Computed values

Na2Sb2SeS3 in C2/m, no. 12; GW (G0W0 from r2SCAN); calculated band gap 1.64 eV
Gd2CoAl4Si2 in I4/mmm, no. 139; PBEsol+DMFT; largest screened d-shell local moment in the paramagnetic phase 0.060 Bohr magnetons; instantaneous d-shell moment (maximum over sites) 1.291 Bohr magnetons; mass enhancement m*/m 1.047